First-principles data

Formula & Space group & Case & Method & Result \\
\hline
NbCrP$_3$ & C2/m & - & r²SCAN+rVV10 & average volume per atom 14.2 Å³ per atom \\
NiNb$_2$N$_4$ & C2/c & - & DFT (r2SCAN) & net magnetic moment μ 0.00 μB/atom \\
Ca$_2$Si (dicalcium silicide) & P4/nmm & (201) surface plane & DFT (r2SCAN) & surface energy per unit area 0.68 J/m2 \\
CaLaPtAuAs$_2$ & Pmma & - & DFT (r2SCAN) & net magnetic moment μ 0.00 μB/atom \\